DFT results

Calculations on Sc1 Sr1 Te4 Y1 (P2/m, No. 10) with PBEsol yield a hole effective mass m_h* harmonically averaged over directions of 0.288 m₀, an arithmetic mean of the Voigt and Reuss shear moduli of 20.35 GPa, a modulus of elasticity (Hill average) of 51.00 GPa, a highest Gamma-point phonon wavenumber of the calculated cell of 222.7 1/cm, an energy relative to the composition-weighted average of SrY2Te4 and SrSc2Te4 in their P2/m forms of 7.165 meV atom⁻¹ and a VRH Poisson's ratio of 0.253.
With LAK, we obtain for I4 Mg1 Rb2 (I4/mmm, No. 139) a hole effective mass m_h* harmonically averaged over directions of 1.395 m₀.
Calculations on Mg2SnSiN4 (I-42m) with PBEsol yield a hole effective mass m_h* harmonically averaged over directions of 1.348 m₀, an arithmetic mean of the Voigt and Reuss shear moduli of 78.92 GPa, a modulus of elasticity (Hill average) of 203.1 GPa, an elastic constant C11 of 213.4 GPa and an elastic constant C12 of 149.7 GPa.
Calculations on Ga1 Li2 Te4 Tl1 (I-4, No. 82) with SOGGA yield a hole effective mass m_h* harmonically averaged over directions of 0.352 m₀.
Calculations on Al1 Li1 S2 (I-42d, No. 122) with r²SCAN+rVV10 yield a hole effective mass m_h* harmonically averaged over directions of 0.742 m₀.
Calculations on ScYAl2N4 (P2/m) with PBEsol yield a hole effective mass m_h* harmonically averaged over directions of 0.463 m₀, an arithmetic mean of the Voigt and Reuss shear moduli of 132.1 GPa, a modulus of elasticity (Hill average) of 328.8 GPa, a VRH Poisson's ratio of 0.245 and a polycrystalline longitudinal sound velocity of 9.015 km s⁻¹.
With r2SCAN, we obtain for Cd1 Cl6 Rb2 Sn1 (R-3, No. 148) a hole effective mass m_h* harmonically averaged over directions of 0.758 m₀.
With PBEsol, we obtain for Br1 Cl5 Cs2 Sn2 (Cm, No. 8) a hole effective mass m_h* harmonically averaged over directions of 0.681 m₀.
With r²SCAN+D4, we obtain for Mg1 Se6 Sr5 (C2/m, No. 12) a hole effective mass m_h* harmonically averaged over directions of 0.460 m₀.
Calculations on Mg6SiO8 (Fm-3m) with mBJ yield a hole effective mass m_h* harmonically averaged over directions of 3.123 m₀.
With LDA, we obtain for Li2 Mg2 Sn1 Te4 (C2/m, No. 12) a hole effective mass m_h* harmonically averaged over directions of 0.519 m₀.
Calculations on As1 B3 P1 Sb1 (Imm2, No. 44) with mBJ yield a hole effective mass m_h* harmonically averaged over directions of 0.266 m₀.